Simulation summary

HISS predicts that interstitial Ag near the a-HfO2/a-InGaZn4O7 interface (3.7 Å past interface 2 into the amorphous InGaZn4O7, for q = +5 bound to 4 O, for q = +1 bound to 3 O + 3 Zn) (remark: one site in one model; a metastable level in HSE06; includes a wider rearrangement of the stack; involves a charge at which the stack's own anions bond to each other; the defect moves or rebonds away from this site; its depth differs with its charge) has a transition level above valence band of amorphous InGaZn4O7 (+4/+3) of 1.10 eV and a transition level above valence band of amorphous InGaZn4O7 (+3/+2) of 2.09 eV. HISS gives interstitial Ga near the a-Al2O3/a-InGaZn4O7 interface (0.2 Å past interface 1 into the amorphous Al2O3, for q = +3 bound to 4 O, for q = +1 bound to 3 O + 2 Zn) (remark: one site in one model; one charge is only metastable; includes a wider rearrangement of the stack; the defect moves or rebonds away from this site; not converged with the cell's size; its depth differs with its charge; the same calculation in HSE06 missed its lab check) a transition level above valence band of amorphous InGaZn4O7 (+3/+2) of 3.67 eV.